DFT results

When Y6ZnSi2S14 (#143) is calculated with DFT (r2SCAN), the largest shear thickness coupling k2 is 27.3 %, the largest clamped film e31f is 2.11 C/m² and the largest harvesting figure is 16.8 GPa.
We ran DFT (r2SCAN) on Cu3PSe4 (copper selenophosphate) (#31) and found that its largest shear thickness coupling k2 is 0.1 %, its largest clamped film e31f is 0.08 C/m² and its largest harvesting figure is 0.1 GPa.
We ran DFT (r2SCAN) on Ti2Ru3Sb2 (R3m) and found that its largest shear thickness coupling k2 is 1.9 %, its largest clamped film e31f is 1.49 C/m² and its largest harvesting figure is 5.0 GPa.
When Nb12WO33 (#5) is calculated with DFT (r2SCAN), the largest shear thickness coupling k2 is 1.4 %, the largest clamped film e31f is 1.01 C/m² and the largest harvesting figure is 2.5 GPa.
When zinc silicate phase II is calculated with DFT (r2SCAN), the largest shear thickness coupling k2 is 1.7 %, the largest clamped film e31f is 0.62 C/m² and the largest harvesting figure is 5.0 GPa.
When zinc-blende manganese sulfide is calculated with r2SCAN and HSE06, the largest shear thickness coupling k2 is 1.1 %, the largest clamped film e31f is 0.15 C/m² and the largest harvesting figure is 0.33 GPa.
When Ag2MgSiSe4 (#121) is calculated with r2SCAN+rVV10 and r2SCAN, the largest shear thickness coupling k2 is 4.4 %, the largest clamped film e31f is 0.31 C/m² and the largest harvesting figure is 1.2 GPa.
We ran DFT (r2SCAN) on Cd2ZnS3 (#44) and found that its largest shear thickness coupling k2 is 2.8 %, its largest clamped film e31f is 0.30 C/m² and its largest harvesting figure is 1.1 GPa.